Calculated properties

Crystal, Symmetry, Case, Theory, Lattice thermal conductivity (κl) along [100] [W/(m·K)], "κL,b [W/(m·K)]", Lattice part of the thermal conductivity along c [W/(m·K)]
SmZrF7, P21, at 300 K, DFT (r2SCAN), 0.99, 1.1, 0.89